DFT results

HSE06-D3(BJ)//r2SCAN+rVV10 predicts that the etch step (*O)Si(OH)3 + H2O(g) → *OH + Si(OH)4(g) (H2O breaking the last Si-O back bond, with a neighbouring group of the surface as the proton's relay; once the site has reacted with 2 H2O) on non-crystalline Si2N2O with functional groups at areal densities of 1.7 nm⁻² (NH2), 3.4 nm⁻² (OH) and 3.4 nm⁻² (NH) (at the silicon atom originally bound to oxygen at 1.62, 1.62, 1.63 and 1.63 Å, with the 1.62 Å bond being cleaved, 1.18 nm² slab model) (remark: r2SCAN+rVV10 missed its lab check on barriers; its edge-sharing tetrahedra may be unusually reactive; one patch of a glass that a learned potential made; one site of one small amorphous model; the surface is metastable, as it has a lower form) has an activation barrier relative to the adsorbed reactants of 1.47 eV, a ΔETS vs. isolated reactants of 0.98 eV, a reverse activation barrier with respect to the adsorbed final state of 1.13 eV and an overall Ea (max. rise from any state to a later one, incl. desorption) of 1.54 eV.
r2SCAN+rVV10 gives the etch step (*Si)3Si(CH3) + HCl(g) → (*Si)3SiCl + CH4(g) (HCl replacing CH3) on Si(111), with one CH3 on each top Si atom (1.15 nm² cell) (remark: this method missed its lab check on barriers; a lower path may exist) an activation barrier relative to the adsorbed reactants of 2.13 eV, a ΔETS vs. isolated reactants of 1.98 eV, a reverse activation barrier with respect to the adsorbed final state of 3.39 eV and an overall Ea (max. rise from any state to a later one, incl. desorption) of 2.13 eV.
ωB97M-V//r2SCAN+rVV10 gives the ligand transfer F* + AlH(CH3)2 → H* + AlF(CH3)2, which hands H to a top Si atom (originally bonded to 3 O and 1 F) on amorphous SiO2 with 4.1 F per nm² (1.45 nm² cell) (remark: r2SCAN+rVV10 missed its lab check on barriers; a higher saddle may lie on the way; one patch of a glass that a learned potential made; the surface is metastable, as it has a lower form) an activation barrier relative to the adsorbed state of 0.47 eV, a ΔETS (relative to the separated reactants) of -0.24 eV, a reverse barrier height referenced to the adsorbed products of 0.53 eV and an overall activation barrier including product desorption (maximum energy increase from any state to a subsequent one) of 0.47 eV.
r2SCAN+rVV10 gives the etch step (*N)Si(OH)3 + H2O(g) + H2O(g) → *NH + H2O(g) + Si(OH)4(g) (H2O breaking the last Si-N back bond, with a second H2O as the proton's relay; once the site has reacted with 2 H2O) on β-Si3N4(0001) with 6.0 OH and 6.0 NH per nm² (1.50 nm² cell) (remark: this method missed its lab check on barriers; a higher saddle may lie on the way; the reference surface relaxed to a lower form; the surface is metastable, as it has a lower form) an activation barrier relative to the adsorbed reactants of 1.84 eV, a ΔETS vs. isolated reactants of 0.61 eV and a reverse activation barrier with respect to the adsorbed final state of 2.24 eV.